Computed values

BaLuCuFeO₅ (space group P4mm, tetragonal) by r²SCAN+U => shortest Fe–O bond length 1.85 Å, shortest Cu–O bond length 1.92 Å, shortest Lu–O bond length 2.33 Å, shortest Ba–O bond length 2.75 Å
Zr2Al3C4 (space group P63/mmc) by r²SCAN => shortest Al–C bond length 1.93 Å, shortest Zr–C bond length 2.33 Å
SrCrF5 (space group C2/c) by r²SCAN+U => shortest Cr–F bond length 1.87 Å, shortest Sr–F bond length 2.37 Å
Sr₃TeS₂ (space group P3̄m1, trigonal) by r²SCAN+rVV10 => shortest Sr–S bond length 3.05 Å, shortest Sr–Te bond length 3.26 Å
Fe₃O₂(BO₃) ludwigite (space group Pbam, orthorhombic) by r²SCAN+U => shortest B–O bond length 1.37 Å, shortest Fe–O bond length 1.96 Å
Sr₂CoO₂Cl₂ (space group I4/mmm, tetragonal) by r²SCAN+U => shortest Co–O bond length 2.03 Å, shortest Sr–O bond length 2.60 Å, shortest Co–Cl bond length 2.74 Å
Bi₂ZrO₅ (space group Pnma, orthorhombic) by r²SCAN => shortest Zr–O bond length 2.17 Å, shortest Bi–O bond length 2.24 Å
Sr₄Ti₄O₁₁ (space group Amm2, orthorhombic) by r²SCAN+U => shortest Ti–O bond length 1.90 Å, shortest Sr–O bond length 2.64 Å